Within DFT-r2SCAN, Co2 Si2 Ti1 W1 (I-42d) is found to have a crystallographic density Dx of 8.07 g/cc and a cohesive energy (E_coh) of 5.77 eV atom⁻¹. Within DFT-r2SCAN, N1 O2 Tl1 (C2/c) is found to have a crystallographic density Dx of 5.05 g/cc, a ΔE vs. competing phases of 175 meV/atom and a cohesive energy (E_coh) of 3.54 eV atom⁻¹. When N1 O2 Tl1 (Pm-3m) is measured, the density is 5.7 g/cm³ (298 K). Al4Sb3As (I-42m) was studied in r2SCAN+rVV10, where its crystallographic density Dx equals 4.15 g/cc, its ΔE vs. competing phases equals 16 meV/atom and its cohesive energy (E_coh) equals 3.62 eV atom⁻¹. Se1 Ti1 (Pnma) was studied in DFT-PBE, where its crystallographic density Dx equals 5.98 g/cc, its ΔE vs. competing phases equals 26 meV/atom, its cohesive energy (E_coh) equals 5.07 eV atom⁻¹ and its electronic DOS g(EF) equals 0.56 per eV per atom. Within r2SCAN+rVV10, Cl4 Re1 (P2/c) is found to have a crystallographic density Dx of 4.47 g/cc and a cohesive energy (E_coh) of 3.53 eV atom⁻¹. B1 C1 V3 (C2/m) was studied in DFT-r2SCAN, where its crystallographic density Dx equals 5.80 g/cc, its cohesive energy (E_coh) equals 6.23 eV atom⁻¹ and its electronic DOS g(EF) equals 0.37 per eV per atom. Within DFT-PBE, Al8 La2 Pd9 (R-3m) is found to have a crystallographic density Dx of 7.37 g/cc, a ΔE vs. competing phases of 74 meV/atom, a cohesive energy (E_coh) of 4.46 eV atom⁻¹ and an electronic DOS g(EF) of 0.54 per eV per atom. B2 Gd1 Rh3 (P6/mmm) was studied in DFT-r2SCAN, where its crystallographic density Dx equals 10.26 g/cc, its ΔE vs. competing phases equals 2 meV/atom, its cohesive energy (E_coh) equals 6.20 eV atom⁻¹ and its electronic DOS g(EF) equals 0.50 per eV per atom.